First-principles data

| Compound | Case | Functional | Remark | Result |
|---|---|---|---|---|
| near-surface N out-diffusion in Mo(110) | initial state: most stable site 2.15–4.3 Å deep, final state: most stable subsurface site down to 2.15 Å, moving atom: the most weakly adsorbed of 3 N per cell (5.3 nm⁻²), others remain adsorbed | rev-vdW-DF2 | not checked against measurements | effective barrier for the overall process, ZPE not included 1.29 eV; ZPE-corrected barrier minus uncorrected barrier -0.02 eV; ν<sub>0</sub>(300 °C) 7e+12 s⁻¹ |
| silanol-terminated alpha-quartz SiO<sub>2</sub> (0001) surface, 9.7 OH nm⁻², all geminal | etch step (*O)2SiF2 + HF(g) + H2O(g) → (*O)SiF3 + *OH + H2O(g) (HF breaking the Si-O back bond, with H2O as the proton's relay), 1.44 nm² surface cell | ωB97M-V//r²SCAN+rVV10 | r2SCAN+rVV10 missed its lab check on barriers; a better way to the gas may need less; a higher saddle may lie on the way; a lower path may exist; the saddle covers only a later part of the step | overall barrier including desorption (largest rise from any state to a later one) 1.22 eV |
| Cl-covered Ag(111) (3.5 Cl atoms per nm² on the terrace) | etch step *AgCl + *Cl → AgCl2(g) (the Ag is an adatom, and takes Cl from the terrace), 1.15 nm² surface cell | RPBE//r²SCAN+rVV10 | not checked against measurements; the open-shell product is less sure; the product is barely a minimum | overall barrier including desorption (largest rise from any state to a later one) 1.65 eV |
| F-covered W(110) (3.5 F atoms per nm² on the terrace) | etch step *WOF + *F → WOF2(g) (the W is an adatom, and takes F from the terrace), 1.13 nm² surface cell | rev-vdW-DF2//r²SCAN+rVV10 | not checked against measurements; a structure isn't fully relaxed; its electronic state is in doubt; the open-shell product is less sure | overall barrier including desorption (largest rise from any state to a later one) 5.14 eV |